[ωB97M-V/SMD//B3LYP-D4] reaction TaO(OH)2-OTaO(OH)2 + HO2⁻ (aq, Ta-O cleavage, anion O-O bond kept, Ta2O5 cluster model), 3 additional explicit waters, etchant concentration 1 mol/L, via initial coordination of the entering group to the metal (remark: this method missed its lab check; no saddle was found, so a constrained structure stands in for it; includes the metal's uptake of water; the metal may hold too few waters; forms with a further bridge, which can be much lower, were left out): electronic energy of TS5 (Ta–O bond cleavage) relative to the separated reactants = -176.0 kJ mol⁻¹